Calculated properties

[DFT-PBE] trigonal B6As2PSb3 (space group P31m, #157): average volume per atom = 15.8 Å³/atom
[PBE+D3] orthorhombic SiCO4 (space group C222_1, #20): electron effective mass m* = 0.77 m0
[PBE+D3(BJ)] In4Se3S (space group Pmn21), sheet, 1 layer: cleavage energy E_cl = 0.29 J/m^2
[DFT (LDA)] rhombohedral ordered Sc0.75In0.25N (space group R-3m, #166) (remark: doubtful: it includes the strain energy of another functional's geometry): formation enthalpy = -1.94 eV/atom
[PBE0@PBE] Ga3As2P (space group I-4m2), neutral As-on-P antisite, 30-atom cell: computed max. energy gap near E_F = 2.298 eV, computed electronic gap between occupied and empty levels = 2.298 eV
[r2SCAN+rVV10] orthorhombic SnGePCl (space group Pmn2_1, #31), 2D sheet, 1-layer: computed smallest direct gap = 1.581 eV
[DFT-PBE] Ga2NAs (space group R3m), (11-20) surface, 7.2 Å film (remark: doubtful: the cell isn't fully relaxed): E_surf = 0.15 J/m^2
[DFT-r2SCAN] hexagonal V2WC3 (space group P-62c, #190), (10-10) face, slab thickness = 12.8 Å (remark: doubtful: it includes the strain energy of another functional's geometry): E_surf = 3.03 J/m^2